Computed values

| Crystal | Symmetry | experimental value | Method | Result |
|---|---|---|---|---|
| IrPtSnSiSb | P-3m1, no. 164 | - | r2SCAN+rVV10 | net moment 0.00 μB/atom |
| PtGaTaTe5 | P21/m, no. 11 | - | r2SCAN+rVV10 | density 8.17 g/cm³; energy above competing phases 50 meV/atom; cohesive energy 4.13 eV/atom; states at Fermi level 0.29 per eV per atom |
| GeS3 | C2 | GeS3 (amorphous): optical gap 2.73 eV | r2SCAN+rVV10 | computed band gap 2.02 eV |
| CaSi10N14 | P3m1, no. 156 | - | r2SCAN | volume 10.0 Å³/atom |
| Na3TbHfO5 | C2/m, no. 12 | - | r2SCAN | volume 13.0 Å³/atom |
| Fr6Te2S | P-62m, no. 189 | - | r2SCAN+rVV10 | volume 49.1 Å³/atom |
| Mn2Al5 (2 0 1) surface | P4/mbm, no. 127 | - | r2SCAN | surface energy 1.51 J/m2 |
| HoVO3 | Pnma, no. 62 | - | r2SCAN+U | bulk modulus 203 GPa |